Calculated properties

Compound & Case & Method & Remark & ΔE$_{mix}$ vs. isostructural 2D MoSeTe and 2D MoSTe [meV per atom] \\
\hline
Mo3SeS2Te3 & sheet & PET-MAD-S 1.6 (machine-learned potential) & doubtful: the cell and its end members may not have kept one structure & -5.397 \\